First-principles data

Q: What does optB88-vdW//rev-vdW-DF2 give for N2O adsorbed on Rh(111) precovered with 3.0 CH2CHCH2 per nm² (1.01 nm² cell) (remark: the same calculation in rev-vdW-DF2 missed its lab check on clean surfaces)?
A: The adsorption energy E_ads (negative = bound) is -0.80 eV and the E_ads − E_ads(clean surface), positive if weaker is -0.23 eV.

Q: What does HSE06-D3//r²SCAN+rVV10 give for CF2 over fluorinated m-ZrO2(001) (7.5 F_br per nm²) (undissociated, 0.93 molecules/nm²) (remark: not checked against measurements)?
A: The adsorption energy (negative if bound) is -1.28 eV.

Task: estimate the RPBE//rev-vdW-DF2 result for adsorbed PF3 on the mixed Ru/Si-terminated (110) surface of CsCl-type RuSi with a precoverage of 14.4 Si atoms per nm² (lateral cell area: 0.97 nm²) (remark: the same calculation in rev-vdW-DF2 missed its lab check on clean surfaces; an adsorbed state may be short-lived).
Answer: adsorption energy E_ads (negative = bound) 0.10 eV

Q: What does HSE06-D3//r²SCAN+rVV10 give for SiH(NMe2)3 adsorbed on hydroxylated wurtzite ZnO(0001), with 5.6 bridging OH per nm² (coverage 0.92 per nm², intact) (remark: not checked against measurements; the slab has an unscreened polarization field; a bond of the surface opens)?
A: The adsorption energy (negative if bound) is -1.75 eV.

Task: estimate the rev-vdW-DF2//r²SCAN+rVV10 result for MeOH adsorbed on AlN(10-10), with one NH2 on each top Al and one H on each top N (undissociated, 1.08 molecules/nm²) (remark: not checked against measurements).
Answer: adsorption energy (negative if bound) -0.54 eV

Q: What does ωB97M-V//r²SCAN+rVV10 give for bare 4H-SiC(11-20) with adsorbed SiH2Cl2 (undissociated, 0.93 molecules/nm²) (remark: the same calculation in r2SCAN+rVV10 missed its lab check; at best metastable, as a reacted form is lower in r2SCAN+rVV10)?
A: The adsorption energy (negative if bound) is -0.79 eV.

Task: estimate the optB88-vdW//rev-vdW-DF2 result for RhF6 on Al/Rh-terminated RhAl(110) with 9.9 preadsorbed F atoms/nm² (lateral cell area: 1.01 nm²) (remark: the same calculation in rev-vdW-DF2 missed its lab check on clean surfaces; the surface itself rearranges; the layer rearranges into a lower form than its reference; an adsorbed state may be short-lived; it may split as it lands; the layer has a lower arrangement that the search missed; the search may have missed a lower arrangement of the layer; may include a further rebuilding of the surface).
Answer: adsorption energy E_ads (negative = bound) -7.54 eV

Task: estimate the vdW-DF2 result for NH2 adsorbed on bare tetragonal W2N(001), of the β-Mo2N type (coverage 0.68 per nm², intact) (remark: the same calculation in r2SCAN+rVV10 missed its lab check; the surface is metastable, as it has a lower form).
Answer: adsorption energy (negative if bound) -3.53 eV

Q: What does optB88-vdW//rev-vdW-DF2 give for MoCl4 on the (321) surface of molybdenum precovered with 7.2 chlorine atoms per nm² (lateral cell area: 1.11 nm²) (remark: the same calculation in rev-vdW-DF2 missed its lab check on clean surfaces; the layer rearranges into a higher form than its reference, and a lower one may exist; an adsorbed state may be short-lived; it may split as it lands)?
A: The adsorption energy E_ads (negative = bound) is -2.90 eV and the E_ads − E_ads(clean surface), positive if weaker is 3.00 eV.

Task: estimate the optB88-vdW//rev-vdW-DF2 result for CoCp2 adsorbed on Co/Si-terminated CoSi(100) precovered with 5.1 CH3 per nm² (lateral cell area: 1.56 nm²) (remark: the same calculation in rev-vdW-DF2 missed its lab check on clean surfaces).
Answer: adsorption energy E_ads (negative = bound) -1.02 eV and E_ads − E_ads(clean surface), positive if weaker 0.38 eV

Task: estimate the rev-vdW-DF2 result for CO adsorbate on the Si-terminated (011) surface of IrSi (axis setting b < a < c) precovered with 15.3 Si atoms per nm² (lateral cell area: 1.57 nm²) (remark: this method missed its lab check on clean surfaces; the surface itself rearranges; the layer is metastable).
Answer: adsorption energy E_ads (negative = bound) -1.10 eV and E_ads − E_ads(clean surface), positive if weaker 0.41 eV

Q: What does rev-vdW-DF2 give for H2O on Me-amd-precovered Ru(10-15) (2.4 Me-amd/nm²) (1.69 nm² cell, Me-amd: N,N'-dimethylacetamidinate) (remark: this method missed its lab check on clean surfaces)?
A: The adsorption energy E_ads (negative = bound) is -0.64 eV.

Q: What does RPBE//rev-vdW-DF2 give for SiH3CH3 adsorbed on Si-terminated MnP-type RhSi(011) (axes b < a < c) precovered with 8.8 Cl per nm² (1.58 nm² cell) (remark: the same calculation in rev-vdW-DF2 missed its lab check on clean surfaces; a pose with a barely broken bond is lower; an adsorbed state may be short-lived)?
A: The adsorption energy E_ads (negative = bound) is 0.14 eV.

Task: estimate the r²SCAN+rVV10//rev-vdW-DF2 result for the AlH(CH3)2 adsorbate on a NiAl(110) slab with Al/Ni termination and 2.4 preadsorbed C5H5 per nm² (lateral cell area: 1.64 nm²) (remark: the same calculation in rev-vdW-DF2 missed its lab check on clean surfaces; the layer rearranges into a higher form than its reference, and a lower one may exist; the search may have missed a lower arrangement of the layer).
Answer: adsorption energy E_ads (negative = bound) -2.05 eV

Q: What does optB88-vdW//rev-vdW-DF2 give for Br(ads) on Al3Ta(110) (Al termination, C precoverage 8.6 nm⁻²) (lateral cell area: 1.4 nm²) (remark: the same calculation in rev-vdW-DF2 missed its lab check on clean surfaces; the surface itself rearranges; the layer rearranges into a lower form than its reference; the layer has a lower arrangement that the search missed; may include a further rebuilding of the surface)?
A: The adsorption energy E_ads (negative = bound) is -3.94 eV.

Task: estimate the HSE06-D3//r²SCAN+rVV10 result for SiMe3(NMe2) adsorbed on GaN(10-10), with one OH on each top Ga and one H on each top N (undissociated, 1.01 molecules/nm²) (remark: not checked against measurements).
Answer: adsorption energy (negative if bound) -0.82 eV

Task: estimate the ωB97M-V//r²SCAN+rVV10 result for CO on the bare GaSb(110) surface (undissociated, 0.63 molecules/nm²) (remark: the same calculation in r2SCAN+rVV10 missed its lab check).
Answer: adsorption energy (negative if bound) -0.32 eV

Q: What does r²SCAN+rVV10//rev-vdW-DF2 give for C2H6 on Ir(100) (remark: the same calculation in rev-vdW-DF2 missed its lab check)?
A: The adsorption energy E_ads (negative = bound) is -0.40 eV and the formation energy relative to CH4(g) and H2(g) is 0.41 eV.

Q: What does rev-vdW-DF2 give for Al(111) with adsorbed SF6 and no other surface species or termination layer (undissociated, 0.91 molecules/nm²) (remark: the same calculation in r2SCAN+rVV10 missed its lab check; at best metastable, as a reacted form is lower in r2SCAN+rVV10)?
A: The adsorption energy (negative if bound) is -0.21 eV.

Q: What does rev-vdW-DF2 give for Al(EtCp)Cl2 adsorbed on Al/Ru-terminated RuAl(110) (remark: this method missed its lab check; an adsorbate's ring lies on the surface, and has nearly left its metal)?
A: The adsorption energy E_ads (negative = bound) is -3.45 eV and the E_form using solid Al and CH4, HCl and H2 gases as references is 1.27 eV.

Q: What does r²SCAN+rVV10//rev-vdW-DF2 give for SiCl3N(C(CH3)(NCH3))(CH3)/NiSi(010) (Ni/Si-terminated, b < a < c) (remark: the same calculation in rev-vdW-DF2 missed its lab check; a lower, chelated state may have been missed)?
A: The adsorption energy E_ads (negative = bound) is -2.00 eV and the formation energy referenced to gas-phase CH4, NH3, SiH4, HCl and H2 is -0.07 eV.

Task: estimate the HSE06-D3//r²SCAN+rVV10 result for WCl5 adsorbed on fluorinated rutile TiO2(110), with 5.2 terminal F and 5.2 bridging F per nm² (coverage 0.87 per nm², intact) (remark: not checked against measurements; the program warned about an electronic state; a self-trapped state could be lower; the gap nearly closes, so it's sensitive to the cell and method; depends on the slab's thickness; the surface is metastable, as it has a lower form).
Answer: adsorption energy (negative if bound) -0.97 eV

Q: What does rev-vdW-DF2//r²SCAN+rVV10 give for adsorbed PCl3 on a bare monoclinic HfO2 (-111) surface (undissociated, 0.76 molecules/nm²) (remark: not checked against measurements; at best metastable, as a reacted form is lower in r2SCAN+rVV10)?
A: The adsorption energy (negative if bound) is -0.90 eV.

Task: estimate the r²SCAN+rVV10//rev-vdW-DF2 result for CH3 adsorbed on Al-terminated θ-CuAl2(001) precovered with 6.8 I per nm² (1.46 nm² cell) (remark: the same calculation in rev-vdW-DF2 missed its lab check on clean surfaces; the surface itself rearranges).
Answer: adsorption energy E_ads (negative = bound) -1.41 eV and E_ads − E_ads(clean surface), positive if weaker 0.70 eV

Task: estimate the RPBE-D3//r²SCAN+rVV10 result for SiMe3Cl adsorbed on hydroxylated tetragonal SrTiO3(001), SrO-ended, with 3.3 OH that bridge two Sr and 3.3 lattice OH per nm² (undissociated, 0.83 molecules/nm²) (remark: not checked against measurements; the real surface's reconstruction is left out; the surface is metastable, as it has a lower form; at best metastable, as a reacted form is lower in r2SCAN+rVV10).
Answer: adsorption energy (negative if bound) -0.59 eV

Q: What does RPBE-D3//r²SCAN+rVV10 give for CH4 on H-terminated Ge(110), all top-layer Ge dangling bonds capped by H (undissociated, 0.74 molecules/nm²) (remark: not checked against measurements)?
A: The adsorption energy (negative if bound) is -0.11 eV.

Q: What does r²SCAN+rVV10 give for SiMe3(NMe2) adsorbed on β-Si3N4(0001) with 6.0 Cl and 6.0 NH per nm² (coverage 0.67 per nm², intact) (remark: not checked against measurements)?
A: The adsorption energy (negative if bound) is -0.41 eV.

Q: What does optB88-vdW//rev-vdW-DF2 give for MoCl5* on Mo3Si(110) (Si-terminated) with 17.7 Mo per nm² pre-adsorbed (lateral cell area: 1.35 nm²) (remark: the same calculation in rev-vdW-DF2 missed its lab check on clean surfaces; an adsorbed state may be short-lived; it may split as it lands)?
A: The adsorption energy E_ads (negative = bound) is -7.98 eV.

Task: estimate the optB88-vdW//rev-vdW-DF2 result for Co(iPr-amd)2 adsorbed on Si-terminated CoSi2(111) precovered with 4.0 I per nm² (1.49 nm² cell, iPr-amd: N,N'-diisopropylacetamidinate) (remark: the same calculation in rev-vdW-DF2 missed its lab check on clean surfaces).
Answer: adsorption energy E_ads (negative = bound) -1.96 eV

Task: estimate the RPBE-D3//r²SCAN+rVV10 result for SiH3(NMe2) adsorbed on hydroxylated MgO(111), with 13.1 bridging OH per nm² (undissociated, 1.09 molecules/nm²) (remark: not checked against measurements).
Answer: adsorption energy (negative if bound) -0.55 eV

Task: estimate the r²SCAN+rVV10//rev-vdW-DF2 result for SiH3N(CH3)2 adsorbed on the Cl-precovered Si-terminated C54-TiSi2(111) surface (10.3 Cl/nm²) (lateral cell area: 1.36 nm²) (remark: the same calculation in rev-vdW-DF2 missed its lab check on clean surfaces; the surface itself rearranges; the layer rearranges into a lower form than its reference; it may split as it lands; the layer has a lower arrangement that the search missed; may include a further rebuilding of the surface).
Answer: adsorption energy E_ads (negative = bound) -0.40 eV

Task: estimate the optB88-vdW//rev-vdW-DF2 result for atomic Cl adsorbed on Al/Co-terminated CoAl(110) precovered with 14.3 Al per nm² (0.91 nm² cell) (remark: the same calculation in rev-vdW-DF2 missed its lab check on clean surfaces).
Answer: adsorption energy E_ads (negative = bound) -4.24 eV and E_ads − E_ads(clean surface), positive if weaker -0.49 eV